[RPBE//rev-vdW-DF2] Mo(C₆H₆)₂(ads) on C₆H₆-precovered Mo(110) with a C₆H₆ areal density of 1.1 × 10^14 cm⁻², cell cross-section 1.75 nm^2 (remark: the same calculation in rev-vdW-DF2 missed its lab check on clean surfaces): adsorption energy (negative values indicate binding) = 0.24 eV
[rev-vdW-DF2] the reaction Rh(cyclo[C(CH2)CHCHCHCH])(chd)* → Rh(chd)* + cyclo[C(CH2)CHCHCHCH]* on Rh(100), chd: 1,3-cyclohexadiene (remark: this method missed its lab check; an adsorbate's ring lies on the surface, and has nearly left its metal): activation energy from the adsorbed reactant = 0.19 eV
[r²SCAN+rVV10] O-substituted ZrN(100) (9.5 N per nm² replaced, starting from the bare surface), 0.84 nm^2 surface supercell (remark: from a provisional projection): avg. ICOHP (Zr–N back bonds, intact), before modification, surface Zr binding 3 added O = -4.11 eV, mean ICOHP of the intact Zr–N back bonds after modification, for surface Zr bonded to 3 added O = -2.99 eV
[B3LYP-D4/C-PCM with 12 explicit outer waters] [Rh(NH₃)₂(H₂O)₄]³⁺ complex in water, octahedral coordination, spin singlet: mean rhodium–ammonia bond length = 2.034 Å, mean Rh–O(water) bond distance = 2.083 Å, hydrogen-bond number NHB (donor: solute, acceptor: outer waters) = 11, number of H-bonds accepted from outer-shell waters = 2
[r²SCAN] dinickel silicide [Pnma], tin impurity atoms dissolved, chemical-potential range limited by precipitation of the pure elements or by vacancies forming spontaneously, without other compounds as competing phases (remark: this method missed its lab check; this route is in doubt): equilibrium Ea for Ni-vacancy-assisted diffusion from the ground-state site, Ni-rich = 5.38 eV, activation energy for Ni-vacancy-mediated diffusion at equilibrium under Si-rich conditions, referenced to the most stable site = 2.22 eV
[B3LYP-D4/C-PCM] the transition state in the aqueous oxidation of the Ge-H bond of GeH(SiH3)2-H (a cluster model of SiGe) by H2O2 with NH3, 3 further explicit waters, etchant at 1 mol/L, its parts already together, one-step oxidation; at this point: Ge-O forms, H-O forms, Ge-H breaks, O-O breaks and H transfer: germanium–hydrogen separation along the bond to the leaving group = 1.646 Å, abs(ν_imag) = 765 cm-1, Ge-O distance (forming bond) = 2.813 Å, angle between the forming bond and the leaving-group bond = 17 °
[HISS] α-quartz silicon(IV) oxide [P3₂21], carbon–vacancy complex (C_Si–V_O), total magnetic moment 1 μB for q = -1 and 0 μB for q = -2 (remark: it has rearranged away from the named sites; this method missed its lab check): ε(-2/-1) − Ev = 8.38 eV, Ec − ε(-2/-1) = 0.59 eV
[r²SCAN + T-matrix] C [Fd-3m], interstitial N, charge +1 (remark: not checked against measurements): lowest resonant phonon-scattering frequency, sharp or broad, from the scattering phase shifts = 9.5 THz
[r²SCAN+rVV10] single Y atom adsorbed on Ru(0001) (remark: the program warned about an electronic state): shortest distance to an Ru atom at the transition state of the lowest-barrier hop = 2.62 Å, transition-state height above the clean surface's topmost atom, for the lowest-barrier hop = 2.17 Å, Bader charge at the saddle point of the lowest-barrier hop = 1.43 e, magnitude of the adatom's Hirshfeld spin moment at the transition state of the lowest-barrier hop = 0.00 Bohr magnetons
[optB88-vdW//rev-vdW-DF2] conversion of the ring species cyclo[CCH₂CHCHCH]* to cyclo[CCHCHCHCH]* with release of H* onto Hf/N-terminated HfN(100) (remark: the same calculation in rev-vdW-DF2 missed its lab check): activation energy from the adsorbed reactant = 0.74 eV
[HSE] zinc on the hafnium site near the interface of a-HfO₂ on a-In₃GaZn₂O₈, z = 0.1 Å into a-In₃GaZn₂O₈ (z = 0 at interface 1), bonding neighbors: 6 O (remark: one site in one model; this method missed its lab check): A_iso(17O) of the atom with the highest spin population, q = -1 = -61.3 MHz
[HISS] H interstitial near the o-HfO₂(100)/a-SiO₂ interface, 4.0 Å on the HfO₂ (orthorhombic) side of interface 2, bonded to 1 oxygen at charge +1 but to 3 hafnium at charge -2 (remark: one site in one model; the H stays a proton, with its electrons on the stack's own atoms; its depth differs with its charge; the same calculation in HSE06 missed its lab check): effective Hubbard correlation energy U of the defect at charge -1 = 4.08 eV